Computed values

silver thallium telluride (AgTlTe) in Pnma, orthorhombic, (010) face, d_slab = 7.3 Å; GGA-PBEsol; ionization energy 4.52 eV
MgCdTe2 in I-42d, (110) surface, 11.4 Å film; PBE+D3(BJ); ionization energy 5.54 eV
WSTe in P63mc, hexagonal, free-standing 2D crystal, 2L; r²SCAN+rVV10 (remark: doubtful); ionization energy 3.21 eV
indium aluminum sulfide (InAlS3) in R-3, rhombohedral, (10-10) face, d_slab = 3.7 Å; LDA; ionization energy 6.53 eV
ordered ZrSe1.5S0.5, free-standing 2D crystal; GGA-PBE; ionization energy 5.76 eV
aluminum indium antimonide (Al5InSb6) in P31m, trigonal, (10-10) face, d_slab = 19.6 Å; PBE+D4; ionization energy 4.73 eV
ordered BiSbSe1.5Te1.5 in Pm, monoclinic, free-standing 2D crystal, 1-layer; HSE06@PBE (remark: doubtful); ionization energy 5.32 eV
ordered Sn0.5Si0.5O2 (100) in P-421m, tetragonal, d_slab = 6.7 Å; HSE06@PBE; ionization energy 9.01 eV
Ba2YNbO6 in Fm-3m, (110) surface, 6.0 Å film; LAK; ionization energy 5.25 eV
cubic SrF2 in Fm-3m, (111) surface, 10.1 Å film; GGA-PBE; ionization energy 7.67 eV; vs experiment: SrF2 (Fm-3m): ionisation energy 10.96 eV (printed as work function, counted from valence band top)
lanthanum yttrium oxide (LaYO3) in P3m1, trigonal, (11-20) face, d_slab = 5.7 Å; GGA-PBE; ionization energy 3.78 eV
Pb4CdSTe4 (11-20) in R3m, rhombohedral, d_slab = 6.6 Å; r²SCAN; ionization energy 4.67 eV
SiC in P-6m2, hexagonal, free-standing 2D crystal, 1-layer; LDA; ionization energy 5.28 eV; vs experiment: SiC (phase not stated): ionisation energy 6.5 eV (approximate value)
Sn2GeSe6 in P-31m, sheet, 1 layer; HSE06@PBE; ionization energy 6.31 eV
ordered W0.5Mo0.5O3 in Pmn21, orthorhombic, free-standing 2D crystal, 1-layer; rev-vdW-DF2 (remark: doubtful); ionization energy 9.00 eV
Ge (110) in Ia-3, cubic, H-passivated thin film, t = 7.4 Å; revPBE; ionization energy 4.42 eV